DFT results

CaPtAs [#109] by r2SCAN -> width of the hyperbolic frequency range 0.00 eV, mean interband ε″ (800–2500 nm) 24
SrGaP [#62] by r2SCAN -> elastic tensor component C$_{44}$ 30.1 GPa, elastic tensor component C$_{55}$ 34.0 GPa, elastic tensor component C$_{66}$ 43.0 GPa
Tl$_2$FeRhO$_6$ [#146] by r²SCAN+U -> shortest Fe–O bond length 2.00 Å, shortest Rh–O bond length 2.03 Å, shortest Tl–O bond length 2.18 Å
La$_2$W$_2$C$_3$ [#12] by r2SCAN -> ε$_2$^inter(3 eV) 11, ε$_2$^inter(5 eV) 9.5
NaBaIrF6 [P312] by r2SCAN -> calculated band gap 3.08 eV
Bi$_3$MnO$_6$ [#36] by r²SCAN+U -> Curie point temperature 15 K, magnetic ordering temperature in the mean-field approximation 30 K, Θ$_{CW}$ 30 K, total magnon bandwidth W$_{mag}$ 7.2 meV, spin-wave stiffness coefficient 9.6 meV Å², micromagnetic exchange constant 0.10 pJ/m
Zr2FeNiSb2 [I-42d] by r2SCAN -> ∂E$_g$/∂p 2.9 meV/GPa, calculated change in band gap per unit volumetric strain -0.41 eV, calculated logarithmic volume derivative of the minimum direct bandgap -0.91 eV, K 141 GPa
ordered Sr$_{0.25}$Ca$_{0.75}$RuO$_3$ [#6] by r2SCAN -> N(E$_F$) 0.34 per eV per atom
YSbOSe$_2$ [#129] by r²SCAN+rVV10 -> Fermi-level DOS projected onto Y 4d orbitals (per eV per Y atom) 0.001, Fermi-level DOS projected onto Sb 5s orbitals (per eV per Sb atom) 0.003, Fermi-level DOS projected onto Sb 5p orbitals (per eV per Sb atom) 0.030, Fermi-level DOS projected onto O 2p orbitals (per eV per O atom) 0.00, Fermi-level DOS projected onto Se 4p orbitals (per eV per Se atom) 0.006
Nb3ZnN [Cmcm] by r2SCAN -> N(E$_F$) 0.44 per eV per atom
Sr$_2$Au$_6$Al$_3$ [#167] by r2SCAN -> DOS at the Fermi level (SOC included) 0.38 per eV per atom
ScMgCu$_4$Zn$_2$ [#123] by r2SCAN -> reflectance at a wavelength of 450 nm 49 %, reflectance at a wavelength of 550 nm 61 %, reflectance at a wavelength of 633 nm 64 %, reflectance at a wavelength of 650 nm 67 %